LAK on r2SCAN geometries run on amorphous 2:1:3 indium-gallium-zinc oxide, Ga atom (bonded to 5 O; to 4 O without the defect; 3.45 Å from the defect) at interstitial H (charge -1; as a hydroxyl; nearest metals Zn at 2.5 Å, Zn at 2.6 Å, In at 2.7 Å, In at 2.9 Å and Zn at 2.9 Å) (remark: such values missed their lab check; a learned potential made the glass; it may ionize in a larger cell; metals trap two of the electrons, and in HSE06 such forms are almost never as stable as charge +1) finished: quadrupole coupling C_Q of ⁷¹Ga = -19.0 MHz
r2SCAN with semicore states run on amorphous In-Ga oxide (In:Ga = 1:1), Ga atom (bonded to 4 O at 1.81 to 1.88 Å), defect-free, quenched sample 4 (remark: such values missed their lab check; a learned potential made the glass) finished: quadrupole coupling C_Q of ⁷¹Ga = 25.2 MHz
HSE06 on r2SCAN geometries run on amorphous In-Ga oxide (In:Ga = 1:5), Ga atom (bonded to 5 O; 2.49 Å from the defect) at interstitial H (charge +1; as a hydroxyl; nearest metals In at 2.4 Å, Ga at 2.5 Å, In at 2.6 Å, Ga at 3.0 Å and Ga at 3.4 Å) (remark: such values missed their lab check; a learned potential made the glass) finished: quadrupole coupling C_Q of ⁷¹Ga = 17.4 MHz
r2SCAN run on InGaZnO4 (amorphous), Ga atom (bonded to 4 O; 3.54 Å from the defect) at an O vacancy (charge +2; the missing O was bonded to 1 Ga and 3 Zn; nearest metals Zn at 2.1 Å, Zn at 2.6 Å, Zn at 2.7 Å, Ga at 2.9 Å and In at 3.5 Å) (remark: such values missed their lab check; a learned potential made the glass) finished: quadrupole coupling C_Q of ⁷¹Ga = 18.5 MHz, field-gradient asymmetry η = 0.81
r2SCAN run on amorphous In-Ga-Zn oxide (In:Ga:Zn = 2:2:1), Ga atom (bonded to 5 O; 2.38 Å from the defect) at interstitial H (charge -1; as a hydroxyl; nearest metals Ga at 2.4 Å, Zn at 2.6 Å, Zn at 2.6 Å, In at 2.8 Å and Ga at 2.9 Å) (remark: such values missed their lab check; a learned potential made the glass; it may ionize in a larger cell; metals trap two of the electrons, and in HSE06 such forms are almost never as stable as charge +1) finished: quadrupole coupling C_Q of ⁷¹Ga = 17.0 MHz, field-gradient asymmetry η = 0.61
HSE06 on r2SCAN geometries run on amorphous 1:1:2 indium-gallium-zinc oxide, Ga atom (bonded to 5 O; 3.99 Å from the defect) at an O vacancy (charge 0; the missing O was bonded to 1 Ga and 2 Zn; nearest metals Ga at 1.5 Å, Zn at 1.6 Å, Zn at 2.0 Å, Zn at 3.5 Å and Zn at 3.6 Å) (remark: such values missed their lab check; a learned potential made the glass) finished: quadrupole coupling C_Q of ⁷¹Ga = -22.0 MHz
HSE06 on r2SCAN geometries run on Ga2O3 (amorphous), Ga atom (neighbours O at 1.79, 1.85, 1.94 and 2.07 Å; nearest metal Ga at 3.01 Å; 2.43 Å from the defect) at an O vacancy (charge +2; the missing O was bonded to 3 Ga; nearest metals Ga at 2.4 Å, Ga at 2.5 Å, Ga at 2.6 Å, Ga at 3.5 Å and Ga at 3.5 Å) (remark: such values missed their lab check; a learned potential made the glass; includes a lasting rearrangement of the glass) finished: quadrupole coupling C_Q of ⁷¹Ga = 55.4 MHz, field-gradient asymmetry η = 0.61
LAK on r2SCAN geometries run on amorphous 5:1:6 indium-gallium-zinc oxide, Ga atom (bonded to 4 O; 3.79 Å from the defect) at interstitial H (charge +1; as a hydroxyl; nearest metals In at 2.6 Å, In at 2.6 Å, In at 2.7 Å, In at 2.8 Å and Zn at 3.5 Å) (remark: such values missed their lab check; a learned potential made the glass; includes a lasting rearrangement of the glass) finished: quadrupole coupling C_Q of ⁷¹Ga = 12.5 MHz
HSE06 on r2SCAN geometries run on amorphous 2:1:1 indium-gallium-zinc oxide, Ga atom (bonded to 5 O; 3.95 Å from the defect) at an O vacancy holding two H (charge +2; as one H on metal and a hydroxyl; the missing O was bonded to 3 In and 1 Zn; nearest metals Zn at 1.8 Å, In at 2.1 Å, In at 2.4 Å, In at 2.4 Å and Ga at 3.8 Å) (remark: such values missed their lab check; a learned potential made the glass) finished: quadrupole coupling C_Q of ⁷¹Ga = 19.3 MHz
LAK on r2SCAN geometries run on amorphous 1:3:2 indium-gallium-zinc oxide, Ga atom (bonded to 4 O at 1.82 to 1.90 Å) (the lower in coupling of 2 such), defect-free, melt-quenched sample 1 (remark: such values missed their lab check; a learned potential made the glass) finished: quadrupole coupling C_Q of ⁷¹Ga = -15.9 MHz
r2SCAN with semicore states run on amorphous 1:2:1 indium-gallium-zinc oxide, Ga atom (bonded to 5 O at 1.86 to 2.09 Å), defect-free, melt-quenched sample 1 (remark: such values missed their lab check; a learned potential made the glass) finished: quadrupole coupling C_Q of ⁷¹Ga = 25.6 MHz
LAK on r2SCAN geometries run on amorphous In-Ga mixed oxide with a molar In-to-Ga ratio of 3:1, Ga atom (neighbours O at 1.88, 1.92, 1.94 and 2.11 Å; H at 1.67 Å; nearest metal In at 3.00 Å; 1.67 Å from the defect) at an O vacancy holding one H (charge -1; as H on metal; the missing O was bonded to 3 In and 1 Ga; nearest metals In at 2.0 Å, Ga at 2.1 Å, In at 2.5 Å, In at 3.3 Å and In at 3.6 Å) (remark: such values missed their lab check; a learned potential made the glass; it may ionize in a larger cell; metals trap two of the electrons, and in HSE06 such forms are almost never as stable as charge +1; includes a lasting rearrangement of the glass) finished: quadrupole coupling C_Q of ⁷¹Ga = -16.0 MHz, field-gradient asymmetry η = 0.73
HSE06 on r2SCAN geometries run on amorphous Ga-Zn mixed oxide with a molar Ga-to-Zn ratio of 1:2, Ga atom (bonded to 4 O; 2.53 Å from the defect) at an O vacancy (charge +2; the missing O was bonded to 1 Ga and 2 Zn; nearest metals Zn at 2.1 Å, Ga at 2.5 Å, Zn at 2.5 Å, Ga at 2.6 Å and Ga at 3.7 Å) (remark: such values missed their lab check; a learned potential made the glass; the sign means little, as η is near 1) finished: quadrupole coupling C_Q of ⁷¹Ga = -21.4 MHz
r2SCAN run on amorphous 2:1:2 indium-gallium-zinc oxide, Ga atom (neighbours O at 1.85, 1.89 and 1.94 Å; H at 1.54 Å; nearest metal Ga at 2.99 Å; 1.54 Å from the defect) at an O vacancy holding one H (charge +1; as H on metal; the missing O was bonded to 1 In and 2 Ga; nearest metals Ga at 2.1 Å, Ga at 2.4 Å, In at 2.7 Å, Zn at 3.2 Å and Zn at 3.2 Å) (remark: such values missed their lab check; a learned potential made the glass; the sign means little, as η is near 1) finished: quadrupole coupling C_Q of ⁷¹Ga = -26.0 MHz, field-gradient asymmetry η = 0.94
r2SCAN run on amorphous 2:3:1 indium-gallium-zinc oxide, Ga atom (neighbours O at 1.84, 1.90 and 1.91 Å; H at 1.53 Å; nearest metal Ga at 2.87 Å; 1.53 Å from the defect) at an O vacancy holding one H (charge -1; as H on metal; the missing O was bonded to 1 In, 2 Ga and 1 Zn; nearest metals Zn at 1.5 Å, Ga at 1.8 Å, Ga at 2.1 Å, Zn at 2.6 Å and In at 3.6 Å) (remark: such values missed their lab check; a learned potential made the glass; metals trap two of the electrons, and in HSE06 such forms are almost never as stable as charge +1) finished: quadrupole coupling C_Q of ⁷¹Ga = -37.6 MHz, field-gradient asymmetry η = 0.80
LAK on r2SCAN geometries run on amorphous 1:4:1 indium-gallium-zinc oxide, Ga atom (bonded to 4 O; 3.88 Å from the defect) at interstitial H (charge +1; as a hydroxyl; nearest metals In at 2.5 Å, In at 2.7 Å, Ga at 3.0 Å, In at 3.2 Å and In at 3.3 Å) (remark: such values missed their lab check; a learned potential made the glass) finished: quadrupole coupling C_Q of ⁷¹Ga = -18.1 MHz